{"formula": "wurtzite gallium nitride", "sg": "P6_3mc, no. 186", "case": "complex formed by a Ga vacancy and a S substitutional on N, charge 0, spin 1, about C1 symmetry, nucleus: Ga with 4 N at 1.93 to 1.96 Å, 1.93 Å from the atom with the most spin, the higher in isotropic coupling's size of 2 such", "xc": "PBEsol on HSE06 geometries", "remark": "the isotropic part lacks core polarization", "⁶⁹Ga isotropic hyperfine coupling [MHz]": -41.5, "axial hyperfine coupling constant b of ⁶⁹Ga (with A∥ = a + 2b) [MHz]": 0.57}